DFT results

We ran r²SCAN on V5Pt in C2/m and found that its (ρλ)_max (worst transport axis) is 12.9 ×10⁻¹⁶ Ω m².